In₃GaAsSb₃ in Pmm2 by PET-OMAD-S (machine-learned potential) => formation enthalpy -0.10 eV per atom
Nb₂GeC (niobium germanium carbide) in P3m1 by SevenNet-l3i5 (machine-learned potential) => formation enthalpy 0.02 eV per atom
ZrSiO₄ (zirconium(IV) silicate) in P4̄m2 by PBE (remark: doubtful: it includes the strain energy of another functional's geometry) => formation enthalpy -2.52 eV per atom [lab value: ZrSiO4 (phase not stated): formation enthalpy -2023.8 kJ/mol, or -3.4959 eV/atom (298 K)]
ordered PbSe₀.₅Te₀.₅ in R3̄m by r²SCAN (remark: doubtful: it includes the strain energy of another functional's geometry) => formation enthalpy -0.58 eV per atom
barium calcium titanium oxide BaCaTi₂O₆ in Pmm2 by PBE => formation enthalpy -3.11 eV per atom
BaPb2Sb2 in Cmc21 by PBE+D3 (remark: doubtful: it relaxed to a cell whose proportions differ from the given one's by over 8%) => formation enthalpy -0.42 eV per atom
AlTaO4 in P2/c by LAK (remark: doubtful: it includes the strain energy of another functional's geometry) => formation enthalpy -3.29 eV per atom
InAs (indium monoarsenide) in Immm by r²SCAN => formation enthalpy -0.16 eV per atom [lab value: InAs (F-43m): formation enthalpy -58.6 kJ/mol, or -0.304 eV/atom (298 K)]